Relaxed structures from a DFT study of Na on Al's site at the threading mixed (a+c) dislocation in AlN (P63mc)

They can include metastable forms and reference structures, such as a clean host or a free molecule. Learned potentials proposed many of the starting structures, and made any amorphous part.

The defect in the dipole's cell (Al335N336Na, charge -2), relaxed in r2SCAN:
672
Lattice="18.421 -18.8895 1.8583 18.7425 18.8895 -2.6399 0 0 9.9566" pbc="T T T"
N 16.704 11.738 -1.472
N 22.887 11.66 -1.548
Al 27.5 7.236 -1.401
N 19.826 11.698 -1.427
N 15.289 14.497 -1.371
Al 25.938 9.858 -1.273
N 18.455 14.418 -1.254
N 21.545 14.379 -1.284
Al 24.448 7.206 -1.076
Al 13.499 9.944 -1.139
Al 26.11 4.573 -1.027
Al 15.115 7.204 -0.989
Al 22.877 9.873 -0.999
Al 24.455 12.525 -1.023
N 17.307 17.15 -0.978
N 20.382 17.098 -0.982
Al 18.266 7.214 -0.876
Al 21.377 7.202 -0.903
Al 16.655 9.921 -0.937
Al 19.787 9.896 -0.889
Al 15.133 12.658 -0.935
Al 16.845 4.516 -0.786
Al 19.973 4.519 -0.757
Al 23.058 4.519 -0.829
Al 18.292 12.602 -0.798
Al 21.399 12.572 -0.825
Al 34.478 0.992 -0.659
Al 24.881 1.855 -0.652
Al 27.95 2.02 -0.738
Al 31.427 1.131 -0.646
Al 18.698 1.821 -0.564
Al 21.793 1.821 -0.585
Al 16.931 15.337 -0.614
Al 20.05 15.286 -0.583
Al 29.582 -0.571 -0.53
N 32.04 4.848 -0.516
Al 23.607 -0.875 -0.358
Al 26.68 -0.803 -0.37
Al 18.888 18.012 -0.286
Al 33.388 3.767 -0.172
Al 25.484 -3.56 -0.082
Al 9.439 0.45 -0.061
N 30.406 -4.288 0.007
N 7.094 4.411 -0.009
Al 6.544 0.777 0.057
Al 3.483 0.867 0.058
Al 27.202 -6.232 0.211
Al 13.183 -3.676 0.235
Al 28.706 -3.384 0.187
Na 30.611 3.434 0.266
N 28.851 4.72 0.289
N 8.835 7.094 0.316
Al 5.424 3.537 0.389
N 10.376 4.266 0.492
N 27.42 7.297 0.472
N 10.407 9.905 0.477
Al 30.359 -6.125 0.566
N 8.709 -4.661 0.626
Al 8.617 3.43 0.609
N 25.885 9.904 0.611
Al 11.766 -6.367 0.698
Al 7.191 6.205 0.709
N 11.967 7.11 0.667
N 7.165 -7.268 0.787
N 26.027 4.558 0.848
N 24.411 7.218 0.809
N 13.522 9.935 0.778
N 32.669 -1.598 0.905
Al 29.01 6.386 0.856
N 15.129 7.188 0.924
N 22.847 9.894 0.892
N 24.402 12.572 0.864
Al 10.253 -9.015 0.961
Al 10.265 -3.881 0.989
N 13.683 4.41 0.976
N 18.273 7.207 1.027
N 21.368 7.201 0.992
Al 27.466 9.029 1.034
N 16.665 9.919 0.97
N 19.778 9.904 1.01
N 15.154 12.658 0.974
Al 32.202 -3.398 1.092
N 28.025 1.954 1.147
N 16.862 4.495 1.122
N 19.981 4.505 1.143
N 23.046 4.505 1.064
Al 10.362 6.122 1.055
N 18.282 12.617 1.105
N 21.367 12.598 1.071
Al 8.738 -6.413 1.196
N 5.81 -4.57 1.163
N 29.652 -1.039 1.224
N 34.503 1.023 1.243
N 24.907 1.812 1.247
Al 11.938 8.97 1.211
N 31.403 1.266 1.264
N 12.506 1.613 1.341
N 15.616 1.765 1.327
N 18.716 1.801 1.339
N 21.811 1.799 1.317
Al 25.994 6.346 1.301
N 20.007 15.318 1.318
N 16.901 15.352 1.292
Al 27.659 3.778 1.353
Al 13.559 6.258 1.43
Al 24.41 8.987 1.371
Al 13.514 11.78 1.371
N 7.791 -1.966 1.501
N 20.539 -0.907 1.55
N 23.624 -0.905 1.541
N 26.709 -0.858 1.532
Al 15.077 9.021 1.469
Al 22.905 11.655 1.54
N 4.718 -1.834 1.603
N 11.331 -1.318 1.643
N 14.364 -0.988 1.643
N 17.452 -0.914 1.581
Al 34.251 -0.802 1.592
Al 12.166 3.44 1.553
Al 16.72 6.315 1.608
Al 19.847 6.311 1.644
Al 22.939 6.303 1.552
Al 18.223 9.012 1.589
Al 21.334 8.989 1.558
Al 16.688 11.724 1.597
N 18.848 18.05 1.613
N 22.323 -14.389 1.708
N 19.216 -14.338 1.71
Al 7.371 -3.747 1.725
Al 15.33 3.584 1.73
Al 24.631 3.623 1.657
N 33.333 3.764 1.715
Al 19.823 11.688 1.651
Al 15.248 14.452 1.683
N 16.198 -14.266 1.841
N 19.255 -3.609 1.766
N 22.354 -3.619 1.753
N 25.488 -3.604 1.828
Al 31.255 -0.558 1.773
N 9.413 0.483 1.801
Al 18.463 3.614 1.789
Al 21.564 3.61 1.767
Al 18.427 14.393 1.818
Al 21.529 14.358 1.798
Al 18.825 -17.98 1.931
N 20.929 -11.685 1.867
N 24.076 -11.74 1.937
N 17.833 -11.636 1.947
N 22.548 -9.021 1.943
N 20.944 -6.315 1.886
N 24.068 -6.325 1.937
N 16.183 -3.625 1.869
N 6.554 0.818 1.947
Al 26.56 0.997 1.89
N 19.43 -8.986 1.954
N 17.85 -6.296 1.961
Al 4.378 -3.643 1.978
Al 14.136 0.839 2.021
N 3.505 0.897 1.957
Al 17.212 0.901 2.004
Al 20.306 0.908 1.991
Al 23.412 0.917 1.957
Al 33.01 1.977 1.989
N 16.348 -8.953 2.111
N 25.691 -9.04 2.072
N 27.21 -6.296 2.121
N 13.157 -3.745 2.101
N 28.664 -3.584 2.095
Al 29.74 1.903 2.108
Al 17.269 17.121 2.095
Al 20.349 17.073 2.093
Al 20.725 -15.297 2.205
N 14.775 -11.546 2.196
N 14.781 -6.324 2.177
Al 19.035 -1.798 2.223
Al 22.124 -1.798 2.204
Al 25.226 -1.762 2.216
Al 28.321 -1.71 2.244
Al 11.172 0.525 2.188
Al 17.663 -15.259 2.273
Al 15.96 -1.818 2.292
Al 9.496 -1.506 2.343
Al 6.336 -1.019 2.28
Al 3.228 -0.924 2.33
N 5.446 3.572 2.297
Al 19.359 -12.581 2.433
Al 22.465 -12.618 2.423
N 13.261 -8.941 2.422
Al 20.826 -4.504 2.391
Al 23.947 -4.496 2.423
Al 12.909 -1.958 2.4
Al 20.977 -9.903 2.51
Al 19.407 -7.197 2.526
Al 22.509 -7.211 2.507
N 30.407 -6.162 2.485
Al 17.751 -4.499 2.459
N 8.629 3.434 2.499
Al 16.289 -12.53 2.589
N 11.706 -11.555 2.622
Al 17.891 -9.877 2.6
Al 24.1 -9.935 2.566
Al 25.645 -7.209 2.622
N 11.711 -6.318 2.577
Al 27.106 -4.456 2.59
Al 2.013 1.803 2.65
N 30.296 3.618 2.564
N 7.22 6.223 2.619
Al 16.347 -7.19 2.684
Al 14.724 -4.541 2.653
Al 8.187 1.59 2.656
Al 5.1 1.742 2.655
Al 31.82 4.57 2.654
N 28.932 6.38 2.748
Al 27.245 -9.95 2.766
Al 14.834 -9.83 2.848
N 10.195 -8.964 2.84
N 10.14 -3.639 2.758
Al 28.799 -7.127 2.882
N 27.414 9.006 2.918
Al 13.274 -12.476 2.958
Al 13.293 -7.192 2.996
N 32.157 -3.456 2.971
N 10.417 6.122 2.978
N 8.681 -6.344 3.074
Al 11.703 -4.537 3.096
Al 30.399 -4.308 3.065
Al 7.092 4.373 3.053
N 11.972 8.955 3.128
Al 11.778 -9.84 3.234
N 27.481 3.646 3.247
N 25.92 6.318 3.193
N 13.586 6.241 3.341
N 24.366 8.974 3.261
N 13.543 11.78 3.289
Al 10.259 -7.232 3.44
N 12.146 3.451 3.446
Al 29.033 4.629 3.421
N 22.887 6.283 3.448
Al 8.804 7.087 3.377
N 15.095 9.015 3.38
N 22.887 11.662 3.43
N 34.219 -0.768 3.487
N 24.539 3.585 3.548
N 16.714 6.3 3.514
N 19.818 6.295 3.545
N 18.22 9.01 3.492
N 21.311 8.985 3.454
Al 10.379 9.91 3.539
N 16.706 11.736 3.506
N 7.274 -3.656 3.592
N 31.278 -0.562 3.646
N 15.306 3.563 3.636
Al 10.422 4.297 3.578
Al 27.479 7.248 3.554
N 19.826 11.698 3.551
N 15.298 14.489 3.6
Al 8.828 -4.615 3.744
N 18.423 3.589 3.693
N 21.504 3.579 3.666
Al 11.949 7.125 3.728
Al 25.933 9.864 3.705
N 18.456 14.417 3.724
N 21.545 14.379 3.694
N 18.849 -17.948 3.834
N 26.431 0.933 3.793
N 29.528 1.28 3.846
Al 13.498 9.942 3.84
Al 7.212 -7.247 3.885
N 4.314 -3.596 3.87
N 14.108 0.805 3.917
N 17.172 0.868 3.904
N 20.252 0.873 3.892
N 23.336 0.874 3.859
N 33.016 2.037 3.882
Al 26.062 4.578 3.936
Al 24.439 7.211 3.901
Al 32.627 -1.668 3.966
Al 13.661 4.454 4.037
Al 15.115 7.204 3.989
Al 16.655 9.919 4.041
Al 22.874 9.875 3.979
Al 24.453 12.527 3.956
Al 15.136 12.652 4.042
N 17.299 17.148 3.999
N 20.38 17.097 3.996
N 20.739 -15.268 4.108
N 18.989 -1.832 4.122
N 22.075 -1.835 4.105
N 25.167 -1.813 4.117
N 28.248 -1.724 4.13
N 11.154 0.559 4.064
Al 18.265 7.214 4.102
Al 21.373 7.203 4.075
Al 19.786 9.896 4.089
N 17.652 -15.228 4.171
N 15.917 -1.855 4.188
N 9.433 -1.384 4.247
N 6.279 -0.963 4.184
N 3.178 -0.878 4.231
Al 27.886 2.016 4.229
Al 16.843 4.516 4.192
Al 19.967 4.519 4.222
Al 23.042 4.52 4.15
Al 18.293 12.601 4.18
Al 21.398 12.572 4.153
N 19.362 -12.559 4.331
N 22.479 -12.595 4.327
Al 5.823 -4.592 4.261
N 20.794 -4.527 4.292
N 23.925 -4.524 4.332
N 12.887 -2.013 4.28
Al 34.473 0.987 4.319
Al 31.415 1.208 4.331
Al 24.865 1.848 4.318
N 20.975 -9.894 4.411
N 19.383 -7.205 4.423
N 22.5 -7.22 4.411
N 17.707 -4.527 4.354
Al 12.507 1.678 4.411
Al 15.6 1.795 4.401
Al 18.696 1.821 4.414
Al 21.787 1.819 4.392
Al 16.936 15.333 4.366
Al 20.052 15.285 4.395
N 16.279 -12.513 4.48
N 17.873 -9.868 4.494
N 24.112 -9.929 4.474
N 25.655 -7.219 4.537
N 14.663 -4.574 4.538
N 27.1 -4.472 4.503
Al 29.569 -0.512 4.469
N 8.138 1.653 4.547
N 1.977 1.844 4.549
Al 17.35 -17.038 4.554
N 16.304 -7.205 4.574
Al 7.737 -2.039 4.601
Al 20.521 -0.888 4.627
Al 23.604 -0.88 4.618
Al 26.664 -0.806 4.606
N 5.064 1.789 4.555
N 31.851 4.71 4.579
N 27.272 -9.962 4.683
N 14.791 -9.848 4.735
Al 4.684 -1.866 4.68
Al 11.297 -1.206 4.739
Al 14.35 -0.948 4.72
Al 17.437 -0.891 4.659
Al 18.887 18.012 4.692
Al 19.221 -14.372 4.793
Al 22.331 -14.417 4.782
N 13.21 -12.501 4.849
N 28.827 -7.149 4.802
Al 19.243 -3.594 4.845
Al 22.337 -3.599 4.828
Al 33.369 3.722 4.805
Al 16.155 -14.318 4.925
Al 20.932 -11.7 4.944
N 13.238 -7.216 4.881
Al 25.464 -3.566 4.901
Al 9.438 0.451 4.917
Al 24.067 -11.75 5.006
Al 17.843 -11.665 5.029
Al 19.433 -8.992 5.034
Al 22.54 -9.018 5.017
Al 17.851 -6.293 5.045
Al 20.936 -6.304 4.963
Al 24.052 -6.306 5.008
N 11.619 -4.617 4.965
N 30.385 -4.309 4.963
Al 16.182 -3.603 4.955
Al 6.543 0.778 5.036
Al 3.482 0.869 5.036
N 7.092 4.412 4.969
N 11.73 -9.853 5.116
Al 25.672 -9.03 5.142
Al 28.649 -3.479 5.103
Al 16.36 -8.978 5.2
Al 27.188 -6.252 5.197
Al 13.182 -3.676 5.213
Al 14.785 -11.64 5.277
N 10.2 -7.26 5.32
Al 14.801 -6.315 5.272
N 28.923 4.692 5.277
N 8.835 7.097 5.295
Al 5.421 3.538 5.367
N 27.416 7.28 5.432
Al 13.302 -8.979 5.516
Al 30.356 -6.13 5.542
N 10.375 4.268 5.47
N 10.408 9.912 5.455
N 8.709 -4.658 5.605
Al 8.615 3.431 5.587
Al 30.509 3.938 5.611
N 11.966 7.112 5.646
N 25.887 9.898 5.589
Al 11.76 -11.617 5.711
Al 11.765 -6.365 5.677
Al 7.191 6.207 5.687
N 7.162 -7.263 5.765
N 26.048 4.567 5.816
Al 29.002 6.432 5.837
N 24.412 7.217 5.789
N 13.521 9.938 5.756
N 24.404 12.569 5.843
Al 10.251 -9.012 5.941
N 32.646 -1.616 5.873
N 15.129 7.189 5.902
N 16.665 9.918 5.948
N 22.847 9.893 5.871
Al 10.265 -3.878 5.97
N 13.683 4.41 5.954
N 23.05 4.509 6.042
Al 10.362 6.123 6.034
N 18.272 7.207 6.006
N 21.367 7.202 5.97
Al 27.465 9.02 6.012
N 19.778 9.904 5.988
N 21.367 12.598 6.05
N 15.157 12.657 5.951
N 5.81 -4.569 6.142
Al 32.225 -3.425 6.069
N 27.955 1.954 6.097
N 16.861 4.495 6.1
N 19.981 4.506 6.122
N 18.283 12.616 6.083
Al 8.737 -6.411 6.174
N 34.499 1.028 6.225
N 31.46 1.324 6.212
N 24.887 1.825 6.22
Al 11.938 8.972 6.19
N 29.553 -0.541 6.33
N 12.506 1.613 6.319
N 15.615 1.764 6.305
N 18.714 1.802 6.317
N 21.804 1.802 6.294
Al 25.991 6.349 6.29
Al 13.516 11.784 6.349
N 20.008 15.317 6.297
N 16.903 15.351 6.272
Al 27.635 3.75 6.367
Al 13.559 6.258 6.409
Al 15.077 9.022 6.448
Al 24.409 8.987 6.351
N 17.32 -16.997 6.452
N 7.79 -1.965 6.48
N 20.536 -0.907 6.528
N 23.615 -0.9 6.517
N 26.661 -0.827 6.49
Al 12.166 3.44 6.532
Al 22.937 6.306 6.532
Al 21.334 8.99 6.537
Al 22.905 11.654 6.519
N 4.717 -1.833 6.582
N 11.329 -1.32 6.621
N 14.363 -0.989 6.622
N 17.451 -0.915 6.559
Al 34.251 -0.8 6.569
Al 24.636 3.635 6.637
Al 16.72 6.315 6.587
Al 19.847 6.311 6.624
Al 18.223 9.012 6.567
Al 16.69 11.723 6.576
Al 19.823 11.687 6.63
N 18.853 18.048 6.59
N 22.317 -14.388 6.687
N 19.199 -14.337 6.688
Al 7.371 -3.746 6.704
N 19.254 -3.611 6.745
N 22.355 -3.618 6.733
Al 31.314 -0.54 6.719
Al 15.33 3.584 6.708
Al 21.565 3.612 6.747
N 33.387 3.782 6.682
Al 15.255 14.447 6.67
N 16.139 -14.267 6.812
N 20.926 -11.685 6.845
N 16.182 -3.627 6.848
N 25.491 -3.589 6.81
N 9.413 0.483 6.779
Al 18.463 3.615 6.768
Al 18.429 14.392 6.798
Al 21.53 14.357 6.777
Al 18.822 -17.977 6.911
N 24.077 -11.737 6.916
N 17.826 -11.641 6.923
N 19.429 -8.988 6.931
N 22.549 -9.019 6.921
N 17.848 -6.301 6.94
N 20.944 -6.315 6.864
N 24.071 -6.32 6.914
N 6.554 0.818 6.925
N 3.506 0.897 6.935
Al 23.4 0.922 6.936
Al 26.509 1.01 6.882
Al 29.624 1.419 6.901
Al 4.378 -3.642 6.956
N 28.683 -3.489 6.995
Al 14.135 0.838 6.999
Al 17.211 0.901 6.983
Al 20.302 0.908 6.97
Al 33.022 2.012 6.995
N 16.343 -8.967 7.089
N 25.695 -9.03 7.053
N 27.221 -6.263 7.107
N 13.157 -3.748 7.08
Al 17.277 17.121 7.076
Al 20.352 17.072 7.072
Al 17.637 -15.253 7.241
Al 20.716 -15.295 7.182
N 14.764 -11.584 7.16
N 14.781 -6.329 7.156
Al 19.033 -1.799 7.201
Al 22.12 -1.797 7.183
Al 25.214 -1.754 7.202
Al 28.289 -1.626 7.157
Al 11.172 0.525 7.166
Al 15.959 -1.819 7.27
Al 9.494 -1.501 7.321
Al 6.335 -1.018 7.259
Al 3.228 -0.924 7.308
N 5.447 3.572 7.274
Al 19.357 -12.58 7.412
Al 22.464 -12.617 7.402
N 13.261 -8.953 7.4
Al 17.75 -4.502 7.437
Al 20.828 -4.504 7.37
Al 23.953 -4.492 7.403
Al 12.908 -1.96 7.379
N 30.399 3.721 7.394
Al 20.978 -9.902 7.488
Al 24.103 -9.93 7.545
Al 19.408 -7.198 7.504
Al 22.512 -7.209 7.485
N 30.406 -6.143 7.466
N 8.629 3.434 7.477
Al 16.293 -12.535 7.573
N 11.698 -11.563 7.584
Al 17.892 -9.879 7.578
Al 25.653 -7.192 7.603
N 11.712 -6.325 7.555
Al 14.724 -4.545 7.632
Al 27.142 -4.401 7.569
Al 8.187 1.59 7.634
Al 5.1 1.743 7.634
Al 2.014 1.803 7.627
N 7.221 6.224 7.597
Al 27.246 -9.946 7.745
Al 16.346 -7.197 7.662
N 10.141 -3.644 7.74
Al 31.959 4.662 7.677
N 28.953 6.386 7.706
Al 14.832 -9.848 7.823
N 10.196 -8.974 7.82
Al 13.275 -12.457 7.918
Al 28.802 -7.118 7.863
N 32.171 -3.466 7.944
N 27.419 8.993 7.893
Al 13.294 -7.2 7.974
Al 7.093 4.374 8.031
N 10.418 6.123 7.956
N 8.682 -6.348 8.052
Al 11.703 -4.542 8.075
Al 30.422 -4.294 8.064
N 11.973 8.956 8.106
Al 11.781 -9.845 8.217
N 27.524 3.637 8.211
N 25.937 6.313 8.177
N 24.369 8.971 8.239
N 13.586 6.242 8.319
N 13.545 11.783 8.265
Al 10.259 -7.238 8.419
N 12.146 3.451 8.424
Al 29.082 4.643 8.444
N 22.894 6.283 8.426
Al 8.805 7.088 8.355
N 15.095 9.016 8.358
N 21.313 8.984 8.433
N 34.231 -0.767 8.46
N 24.565 3.593 8.525
N 16.715 6.3 8.492
N 19.82 6.295 8.523
N 18.221 9.01 8.47
Al 10.381 9.914 8.517
N 7.275 -3.658 8.57
N 31.304 -0.593 8.576
N 15.307 3.564 8.615
N 21.513 3.581 8.645
Al 10.423 4.298 8.557
Al 8.828 -4.619 8.722
N 18.427 3.59 8.671
Al 11.949 7.126 8.706
N 18.85 -17.949 8.812
N 4.315 -3.597 8.848
N 23.347 0.882 8.838
N 26.456 0.953 8.789
N 29.577 1.288 8.787
Al 7.213 -7.25 8.863
N 14.108 0.805 8.895
N 17.174 0.869 8.882
N 20.256 0.876 8.871
N 33 2.037 8.886
N 28.207 -1.699 9.014
Al 32.652 -1.671 8.961
N 11.155 0.558 9.042
Al 13.662 4.454 9.016
N 20.743 -15.268 9.084
N 17.665 -15.223 9.137
N 18.991 -1.83 9.1
N 22.078 -1.831 9.084
N 25.168 -1.8 9.104
Al 5.824 -4.594 9.239
N 15.918 -1.855 9.166
N 9.433 -1.384 9.224
N 6.28 -0.964 9.162
N 3.18 -0.88 9.209
N 19.366 -12.556 9.309
N 22.481 -12.593 9.305
N 17.709 -4.524 9.331
N 20.799 -4.525 9.27
N 23.936 -4.519 9.31
N 12.888 -2.013 9.258
N 20.978 -9.891 9.389
N 19.386 -7.202 9.401
N 22.505 -7.216 9.39
Al 12.507 1.678 9.39
Al 15.601 1.796 9.379
Al 17.354 -17.034 9.528
N 16.289 -12.501 9.462
N 17.879 -9.863 9.471
N 24.116 -9.925 9.452
N 16.308 -7.2 9.55
N 25.663 -7.207 9.514
N 14.664 -4.573 9.516
N 27.148 -4.434 9.485
N 8.139 1.652 9.525
N 1.98 1.843 9.527
N 5.065 1.788 9.533
Al 7.738 -2.041 9.579
Al 17.438 -0.89 9.637
Al 20.523 -0.887 9.606
N 27.274 -9.959 9.662
N 14.802 -9.834 9.706
Al 4.686 -1.867 9.659
Al 11.297 -1.206 9.717
Al 14.35 -0.948 9.698
Al 19.23 -14.37 9.77
Al 22.334 -14.416 9.76
N 13.233 -12.436 9.769
N 28.835 -7.143 9.78
Al 19.246 -3.592 9.823
Al 22.344 -3.596 9.805
Al 16.195 -14.306 9.917
Al 20.936 -11.698 9.923
N 13.24 -7.216 9.857
Al 20.939 -6.302 9.942
N 11.621 -4.619 9.943
Al 16.183 -3.602 9.932
Al 17.852 -11.657 10.012
Al 24.069 -11.748 9.984
Al 19.437 -8.988 10.013
Al 22.543 -9.015 9.995
Al 17.854 -6.289 10.023
Al 24.057 -6.302 9.987
N 11.735 -9.853 10.096
Al 25.676 -9.024 10.118
Al 16.366 -8.97 10.179
Al 14.803 -6.314 10.249
Al 14.798 -11.617 10.271
N 10.201 -7.263 10.297
Al 13.307 -8.977 10.495
Al 11.786 -11.62 10.704
N 17.326 -16.997 11.426
